{"formula": "InVO4-V", "case": "-1.5% biaxial strain in the (001) plane", "xc": "DFT-r2SCAN", "total (electronic + ionic) dielectric constant": 31.9}
{"formula": "2H-SnS2", "sg": "P-3m1", "case": "-1.5% biaxial strain in the (0001) plane", "xc": "PET-MAD-S 1.6+D3(BJ) (machine-learned potential)", "elastic strain energy [meV atom⁻¹]": 5.507, "average in-plane stress (tensile positive) [GPa]": -2.628}
{"formula": "ordered Cd0.75Zn0.25Se", "sg": "Amm2", "xc": "DFT-r2SCAN", "frequency of the lowest Γ-point optical mode (negative values denote imaginary frequencies) [cm^-1]": 34.07}
{"formula": "SrPtO3", "sg": "Cmcm", "xc": "DFT-r2SCAN", "ΔEf [eV per atom]": -1.72}
{"formula": "La3Y3Zn3AlTl2", "sg": "Imm2", "xc": "DFT-r2SCAN", "ΔEf [eV per atom]": -0.41}
{"formula": "BaS2", "sg": "I4/mcm", "case": "+1.5% biaxial strain in the (001) plane, other dimensions held", "xc": "DD-r2SCANH", "calculated lowest direct bandgap [eV]": 3.323}
{"formula": "AuGeAs2", "sg": "C2/m", "case": "+0.75% biaxial strain in the (010) plane", "xc": "DFT-r2SCAN", "frequency of the lowest Γ-point optical mode (negative values denote imaginary frequencies) [cm^-1]": 37.08}
{"formula": "Si4Ge3C", "sg": "P-43m", "xc": "PET-OMAD-S (machine-learned potential)", "mixing energy relative to SiC and SiGe in the F-43m structure [meV atom⁻¹]": 223.4}